crystal; system; theory; remark; areal density of contacts between titanium in the film and strontium in the electrode [per nm²]; minimum d(Ti–Sr) across the interface (film Ti, electrode Sr) [angstrom]; average Ti(film)–Sr(electrode) bond length [angstrom]
tetragonal-phase (P4mm) PbTiO3(001) with SrO-terminated SrRuO3(001) top and bottom contacts shorted together; 17 cation planes thick, ending in TiO2, at -3% biaxial strain, cubic perovskite SrRuO3 strained to fit the film, abrupt single-domain model, at the interface that the polarization points away from; r²SCAN+rVV10; not checked against measurements; 28.3; 3.39; 3.39